Calculated properties

Crystal	Space group	Functional	Result
ZnSi2S	R3m	r²SCAN+rVV10	net magnetization 0.00 μB/atom
Zn3CdS4	P-43m	r2SCAN	shear modulus 29 GPa; tensile modulus 77 GPa
Sn2TlAsTe2	P-3m1	r²SCAN+rVV10	heat of formation -0.21 eV atom⁻¹
ZnAlON	I41md	r²SCANh	calculated energy band gap 3.29 eV